Calculated properties

Calculations on the (001) surface of CoPt [Pmma] (4.6 Å film) with AM05 yield a magnetic moment per atom of 1.27 μB per atom.
Calculations on Ti3GeN4O2 [P1] with GGA-PBEsol yield a volume per atom of 15.9 Å³ per atom.